Computed values

* monoclinic RbAlP in #12: TASK harmonic average of the effective mass of holes over crystal directions 0.551 m_e
* trigonal CdGeGa2O5 in #156: rev-vdW-DF2 (remark: doubtful) harmonic average of the effective mass of holes over crystal directions 1.433 m_e
* tetragonal Sr2TeSe2 in #139, at a pressure of 3 GPa: r²SCAN harmonic average of the effective mass of holes over crystal directions 0.523 m_e
* monoclinic Ag2Al2S3Te in #5, +1.6% [001] uniaxial strain, lateral dimensions fixed: PBEsol (remark: doubtful) harmonic average of the effective mass of holes over crystal directions 0.431 m_e
* Tl2SrZn2S4 in C2/m: MVS harmonic average of the effective mass of holes over crystal directions 0.478 m_e
* tetragonal CaAgTeF in #129, +0.5% [001] uniaxial strain: r²SCAN (remark: doubtful) harmonic average of the effective mass of holes over crystal directions 0.499 m_e
* monoclinic C6H4Te4 in #14: TASK harmonic average of the effective mass of holes over crystal directions 0.861 m_e
* tetragonal MgCdHg2Te4 in #121: MGGAC harmonic average of the effective mass of holes over crystal directions 0.284 m_e